Simulation summary

Calculations on RhCl(CO) adsorbed on the Al/Rh-terminated RhAl(110) surface with rev-vdW-DF2 yield a Rh-Cl bond length within the adsorbate of 2.32 Å.
With scalar-relativistic r2SCAN, we obtain for an isolated neutral Ca–V atom pair (best candidate found for the electronic ground state) a highest occupied orbital energy (1.1 Å apart) of -3.27 eV, a highest occupied orbital energy (1.2 Å apart) of -2.80 eV, a highest occupied orbital energy (1.3 Å apart) of -2.45 eV, a highest occupied orbital energy (1.4 Å apart) of -2.23 eV, a highest occupied orbital energy (1.5 Å apart) of -2.88 eV and a highest occupied orbital energy (1.6 Å apart) of -3.06 eV.